Calculated properties

Within r²SCAN on rescaled PBEsol geometries, an isolated 1.22 nm thick (111) slab of AlCo (space group #221) (15 atomic planes thick, aluminum outermost on each side) (remark: this method missed its lab check on elements' work functions) is found to have a workfunction ϕ of 4.69 eV.